Simulation summary

- tetragonal NaI3O8 [P-4, tetragonal]: r²SCAN band gap E_g neglecting spin-orbit coupling (r2SCAN) 3.74 eV